First-principles data

Within r²SCAN, Ir4O (#221) is found to have a bulk modulus B0 of 279 GPa.
AlY2LaO6 (#36) was studied in r²SCAN, where its bulk modulus B0 equals 138 GPa.